{"formula": "CuAu-type NaBi", "case": "(110) face, 4.9 Å film", "xc": "GGA-PBEsol", "work function φ [eV]": 3.02}
{"formula": "hexagonal YAgSi", "sg": "P-62m, No. 189", "case": "(10-10) face, 12.0 Å film", "xc": "GGA-PBE", "work function φ [eV]": 2.47}